Simulation summary

According to r2SCAN, Hf3O3N2 (Cm) (remark: signs depend on the cell's orientation) has a piezoelectric matrix element e31 (stress-charge form) of 0.01 C m⁻², a piezoelectric matrix element e32 (stress-charge form) of -0.09 C m⁻², a piezoelectric matrix element e33 (stress-charge form) of -0.30 C m⁻² and a piezoelectric matrix element e35 (stress-charge form) of -0.07 C m⁻².
At the r2SCAN level, SrMg2Al2N4 (strontium magnesium aluminum nitride) (Cm, #8) (remark: signs depend on the cell's orientation) shows a piezoelectric matrix element e31 (stress-charge form) of -0.54 C m⁻², a piezoelectric matrix element e32 (stress-charge form) of -0.04 C m⁻², a piezoelectric matrix element e33 (stress-charge form) of 0.54 C m⁻² and a piezoelectric matrix element e35 (stress-charge form) of -0.17 C m⁻².